Task: estimate the HSE06 with r²SCAN's spin-orbit shift result for a vertical HfNI/ZrNCl heterostructure of monolayers.
Answer: computed lower sheet's gap 2.88 eV and computed upper sheet's gap 1.37 eV

Task: estimate the HSE06 with r²SCAN's spin-orbit shift result for a vertical CaFI/GaSe heterostructure of monolayers.
Answer: computed lower sheet's gap 2.98 eV and computed upper sheet's gap 5.25 eV

Q: What does HSE06 with r²SCAN's spin-orbit shift give for a vertical WSSe/WSeS heterostructure of monolayers?
A: The computed lower sheet's gap is 1.90 eV and the computed upper sheet's gap is 1.90 eV.

Task: estimate the HSE06 with r²SCAN's spin-orbit shift result for a vertical HfSSe/WSe₂ heterostructure of monolayers.
Answer: computed lower sheet's gap 1.72 eV and computed upper sheet's gap 1.41 eV

Q: What does HSE06 with r²SCAN's spin-orbit shift give for a vertical HfSe₂/MoₓW₁₋ₓTe₂ (x = 0.25) heterostructure of monolayers (remark: unreliable, as it has next to no gap)?
A: The computed lower sheet's gap is 1.22 eV and the computed upper sheet's gap is 1.13 eV.

Q: What does HSE06 with r²SCAN's spin-orbit shift give for BN on SnSe2?
A: The computed lower sheet's gap is 1.45 eV and the computed upper sheet's gap is 5.65 eV.

Q: What does HSE06 with r²SCAN's spin-orbit shift give for a vertical Cu₂WS₄/WSeS heterostructure of monolayers?
A: The computed lower sheet's gap is 1.90 eV and the computed upper sheet's gap is 2.48 eV.

Q: What does HSE06 with r²SCAN's spin-orbit shift give for a vertical PtSeTe/ZrNBr heterostructure of monolayers?
A: The computed lower sheet's gap is 2.58 eV and the computed upper sheet's gap is 1.13 eV.